Calculated properties

- H-covered 2×2 GaP(001) surface, neutral Mg atom on Ga's site, one H adsorbed on each dimer, 1.18 nm² slab cell: rev-vdW-DF2//r2SCAN+rVV10 (remark: r2SCAN+rVV10 missed its lab check) segregation energy from the tenth atomic layer to the second atomic layer (negative if favourable) -0.46 eV, segregation energy from the tenth atomic layer to the fourth atomic layer (negative if favourable) -0.38 eV, segregation energy from the tenth atomic layer to the sixth atomic layer (negative if favourable) -0.01 eV, segregation energy from the tenth atomic layer to the eighth atomic layer (negative if favourable) -0.07 eV